| formula | symmetry | system | functional | remark | result |
|---|---|---|---|---|---|
| amorphous In-Ga-Zn-O (In:Ga:Zn = 5:1:3) | - | O atom (bonded to 2 In and 1 Zn at 1.91 to 2.09 Å), no defects, quench #4 | r2SCAN meta-GGA | such values missed their lab check; a learned potential made the glass | quadrupole coupling C_Q of ¹⁷O 4.13 MHz; field-gradient asymmetry η 0.10 |
| gas-phase dissociative electron attachment e⁻ + MoCp(allyl)(CO)2 → Mo(allyl)(CO)2⁻ + Cp | - | - | B2GP-PLYP-D3(BJ)//ωB97X-D3(BJ) | not checked against measurements | thermochemical threshold energy at 0 K 3.14 eV |
| OH-terminated amorphous SiO2 (4.1 OH nm⁻²) | - | Mo(C6H6)2 adsorbed on a full inhibitor layer of (dimethylamino)trimethylsilane (bound by SiMe3(NMe2) + H* → SiC3H9* + C2H7N; 2.8 per nm²), 1.45 nm² supercell | ωB97M-V//r2SCAN+rVV10 | not checked against measurements; a structure isn't fully relaxed; one patch of a glass that a learned potential made; the slab has a lower form | molecular adsorption energy (negative if bound) -0.72 eV |
| tetragonal (P42/nmc) Hf0.5Zr0.5O2:Ga with Ga at a cation-site fraction of 12.5% and compensating V_O at an O-site fraction of 3.12% | - | on a (001) polar-phase template at 0% epitaxial strain, in its own energetically favored orientation, one Hf14Zr14Ga4O62 quasirandom configuration | r2SCAN+rVV10 | the tetragonal cell is distorted, and is tetragonal only on average | mean Bader charge of Ga 1.98 e; mean Bader charge of Hf 2.73 e; mean Bader charge of Zr 2.69 e; mean Bader charge of O -1.35 e |
| Sc(CH3NCH2)* → Sc* + CH3NCH2* step on aluminum/scandium-terminated Al3Sc(111) | - | - | RPBE//rev-vdW-DF2 | the saddle is mainly another motion than the bond's breaking | activation barrier from the adsorbed reactant 1.08 eV |
| 6-atom tungsten cluster supported on monolayer PtSe2 in the 1T phase | - | minimum-energy surface-parallel geometry | r2SCAN+rVV10 | the flat form isn't level | shortest W-W distance within the cluster 2.27 Å; shortest distance to a surface Se atom 2.37 Å; net Bader charge on the cluster 1.82 e; net Hirshfeld spin moment on the cluster 0.4 μB; adhesion energy against the free cluster frozen in this shape (positive if bound) 7.62 eV |
| gaseous MgCpH | - | name: (cyclopentadienyl)hydridomagnesium | ωB97X-D3(BJ) | - | Mg-C distance (center to ligand) 2.315 Å; Mg-H distance (center to ligand) 1.696 Å; Cp-Mg-H angle 180 degrees |
| Cu | Fm-3m | open step along [11-2] on the (111) surface, unreconstructed, one layer high | LDA on rescaled PBEsol geometries | the same calculation in r2SCAN+rVV10 missed its lab check | ratio of step energies (this one's per length to that of the B step (close-packed, with a triangular microfacet)) 1.17; step formation energy per length (extrapolated to an isolated step from terraces 5.0 to 12.6 Å wide) 149.6 meV/Å |
| bare ruthenium(0001) | - | reaction MoO2Cl2 → MoOCl2* + O* at a full inhibitor layer of acetylacetone (enol) (bound by Hacac → C5H7O2* + ½ H2; 2.5 per nm²), 10 Pa gas pressure, 1.57 nm² cell | transition-state theory on optB88-vdW//r2SCAN+rVV10 | not checked against measurements; the inhibitors move aside, over an unknown barrier; the product can fall back, so it assumes a further step that takes 1 s; with estimated vibrations | log10 of the net rate per site in s⁻¹, ignoring competing reactions (250 °C) -5.6; log10 of the net rate per site in s⁻¹, ignoring competing reactions (400 °C) -7.4; log10 of the net rate per site in s⁻¹, ignoring competing reactions (550 °C) -8.4 |
| bare (100) face of TiN | - | reaction HfCl4 → HfCl3* + Cl* at a full inhibitor layer of bis(dimethylamino)dimethylsilane (bound by SiMe2(NMe2)2 → SiC4H12N* + C2H6N*; 1.1 per nm²), 10 Pa gas pressure, 1.78 nm² cell | transition-state theory on rev-vdW-DF2//r2SCAN+rVV10 | not checked against measurements; includes a rearrangement of the surface; its electronic state is in doubt; other bonds change too; with estimated vibrations | log10 of the reverse rate constant in s⁻¹ (250 °C) 9.5 |
| amorphous Ga-Zn oxide (Ga:Zn = 2:1) | - | O atom (bonded to 3 Ga; 3.64 Å from the defect) at interstitial H (charge -1; as a hydroxyl; nearest metals Ga at 2.4 Å, Ga at 2.4 Å, Ga at 2.5 Å, Ga at 2.5 Å and Ga at 2.6 Å) | HSE06 on r2SCAN geometries | such values missed their lab check; a learned potential made the glass; metals trap two of the electrons, and in HSE06 such forms are almost never as stable as charge +1; the sign means little, as η is near 1 | quadrupole coupling C_Q of ¹⁷O -5.00 MHz |
| sellaite (MgF2) | - | As interstitial defect | r2SCAN meta-GGA | - | distance from the As atom to its nearest neighbour, Mg (charge -2) 2.44 Å; distance from the As atom to its nearest neighbour, Mg (charge -3) 2.39 Å |
| α-AlF3(01-12) with one extra AlF3 formula unit | - | ligand transfer F* + SiBr4 → Br* + SiFBr3, which hands Br to the added Al atom (originally bonded to 5 F), 1.92 nm² surface cell | transition-state theory on HSE06-D3(BJ)//r2SCAN+rVV10 | r2SCAN+rVV10 missed its lab check on barriers; a higher saddle may lie on the way; a lower path may exist; the barrier may be largely the molecule's release from another site | log10 of the rate of crossing the barrier in s⁻¹ (from the gas at 1 Torr, per free site, 150 °C) -7.5; log10 of the rate of crossing the barrier in s⁻¹ (from the gas at 1 Torr, per free site, 250 °C) -5.9; log10 of the rate of crossing the barrier in s⁻¹ (from the gas at 1 Torr, per free site, 350 °C) -4.7; log10 of the rate constant of crossing the barrier in s⁻¹ (from the adsorbed state, 150 °C) -3.9; log10 of the rate constant of crossing the barrier in s⁻¹ (from the adsorbed state, 250 °C) -0.7; log10 of the rate constant of crossing the barrier in s⁻¹ (from the adsorbed state, 350 °C) 1.5 |
| clean (0001) surface of cobalt | - | C atom (in C3H7ClSi; bonded to 3 H and C) of reacted Si(nPr)Cl3 (split into C3H7ClSi (on Co) and 2 × Cl (on Co)), 1.19 nm⁻² coverage | PBEsol ΔSCF on r2SCAN+rVV10 geometries | its lab check passed, but had no case like this; other products may be lower; the hole is probably overscreened in this small cell; a charge-transfer final state, so the main line may lie higher | core-level C 1s binding energy (from the Fermi level, calibrated to one measured line) 285.25 eV |
| BHCl2/Ir(111) adsorption system | - | - | r2SCAN+rVV10//rev-vdW-DF2 | the same calculation in rev-vdW-DF2 missed its lab check on binding energies; some starts fell apart, so it may be short-lived | harmonic free energy of adsorption at 10 Pa (200 °C) -0.31 eV; harmonic free energy of adsorption at 10 Pa (300 °C) -0.05 eV; harmonic free energy of adsorption at 10 Pa (400 °C) 0.21 eV |
| C11b MoSi2(110) / CsCl-type RhAl(110) junction | - | layers listed bottom to top, 8:11 commensurate supercell, up to 2.2% strain, close-packed directions misaligned by 13° between successive crystals | RPBE | the same calculation in r2SCAN missed its lab check; an idealized interface | work of adhesion (between the lower MoSi2 and the upper RhAl) 2.33 J/m² |
| gas-phase conversion of SiH3N(CH3)2 to CH3N(CH3)SiH2SiH3 via silylation by SiH4 with release of H2 | - | - | transition-state theory with Eckart tunneling on PBE0-D3(BJ)//ωB97X-D3(BJ) | not checked against measurements | log10 of the rate constant in cm³ molecule⁻¹ s⁻¹ (100 °C, high-pressure limit) -41.5; log10 of the rate constant in cm³ molecule⁻¹ s⁻¹ (200 °C, high-pressure limit) -35.7; log10 of the rate constant in cm³ molecule⁻¹ s⁻¹ (300 °C, high-pressure limit) -31.9; log10 of the rate constant in cm³ molecule⁻¹ s⁻¹ (400 °C, high-pressure limit) -29.1 |
| scandium solute at the Σ3[1-10](111) symmetrical tilt grain boundary in body-centered cubic molybdenum | - | Γ = 1/0.69 atoms/nm² | r2SCAN meta-GGA | only its sign was checked against measurements | Rice-Wang change in the work of separation per solute atom (negative if embrittling) (solute at its most stable site on either fracture surface) -1.00 eV; change in the work of separation per area (solute at its most stable site on either fracture surface) -0.23 J/m² |
| a-InGaZnO4 (cooling rate 270 K/ps) | - | Ga atom (bonded to 4 O; 3.84 Å from the defect) at interstitial H (charge -1; as a hydroxyl; nearest metals Zn at 2.5 Å, In at 2.7 Å, Ga at 2.9 Å, In at 3.0 Å and In at 3.0 Å) | HSE06 on r2SCAN geometries | such values missed their lab check; a learned potential made the glass; it may ionize in a larger cell; metals trap two of the electrons, and in HSE06 such forms are almost never as stable as charge +1 | quadrupole coupling C_Q of ⁷¹Ga 15.5 MHz |
| gas-phase dissociative ionization e⁻ + HfH(NMe2)3 → HfH(NMe2)2 + NMe2⁺ + 2 e⁻ | - | - | B2GP-PLYP-D3(BJ)//ωB97X-D3(BJ) | not checked against measurements; a ground state's spin is unsure; the ion is taken intact, though it has a lower isomer | thermochemical threshold energy at 0 K 13.20 eV |
| amorphous Ta2O5 with 4.7 OH per nm² | - | bis(acetylacetonato)dicarbonylruthenium adsorbed, 1.27 nm² cell | transition-state theory on HSE06-D3(BJ)//r2SCAN+rVV10 | not checked against measurements; crowded by its periodic images; one patch of a glass that a learned potential made; the slab has a lower form | Arrhenius activation energy of molecular desorption (250 °C) 1.82 eV; log10 of the rate constant of molecular desorption in s⁻¹ (150 °C) -0.3; log10 of the rate constant of molecular desorption in s⁻¹ (250 °C) 3.8; log10 of the rate constant of molecular desorption in s⁻¹ (350 °C) 6.6; log10 of the rate constant of molecular desorption in s⁻¹ (450 °C) 8.6 |
| amorphous In-Ga-Zn-O (In:Ga:Zn = 2:1:1) | - | O atom (neighbours Ga at 1.80 Å (which has 4 O), Zn at 1.96 Å (4 O), In at 2.12 Å (6 O); 3.21 Å from the defect) at interstitial H (charge -1; as H on metal; nearest metals Zn at 1.6 Å, In at 1.8 Å, In at 3.2 Å, In at 3.4 Å and Ga at 3.5 Å) | r2SCAN ΔSCF | not checked against measurements; a learned potential made the glass; usually not the lowest form at this charge; includes a lasting rearrangement of the glass; without the cell's charged background, about 0.2 eV higher per unit of positive charge | core-level O 1s binding-energy shift (relative to its element's mean in the defect-free film) -0.32 eV |
| polar orthorhombic (Pca21) HfO2 with Al on 6.25% of the cation sites and F on 3.12% of the anion sites | - | stress-free, one quasi-random Hf30Al2O62F2 cell, uniform polarization reversal with oxygen crossing the cation planes, through Pbcm | r2SCAN+rVV10 | - | volume per cation site (at the transition state) 32.09 Å³; computed band gap (at the transition state) 4.82 eV |
| bare W(110) | - | reaction HfCp(NMe2)3 → C11H22HfN3* + H* (by C-H scission; HfCp(NMe2)3 = (cyclopentadienyl)tris(dimethylamido)hafnium) at a full inhibitor layer of C6H6 (bound by C6H6 → C6H5* + ½ H2; 2.7 per nm²), 1.48 nm² cell, gas at 10 Pa | transition-state theory on optB88-vdW//r2SCAN+rVV10 | not checked against measurements; a product has no bond to the surface, and might desorb; assumes that the H is carried off; with estimated vibrations | log10 of the net rate per site in s⁻¹, ignoring competing reactions (150 °C) -12.1; log10 of the net rate per site in s⁻¹, ignoring competing reactions (250 °C) -11.1; log10 of the net rate per site in s⁻¹, ignoring competing reactions (350 °C) -10.4 |